DFT results

According to rev-vdW-DF2, orthorhombic SnTe in Pnma has a total magnetic moment per atom of 0.00 μ_B/atom.
At the r2SCANh level, rhombohedral BiTlO3 in R3c shows a total magnetic moment per atom of 0.00 μ_B/atom.
According to r2SCAN meta-GGA, monoclinic Hf4CaSr3O12 in Pm has a total magnetic moment per atom of 0.00 μ_B/atom.
At the r2SCAN+rVV10 level, SrBiO2I in Cmcm shows a total magnetic moment per atom of 0.00 μ_B/atom.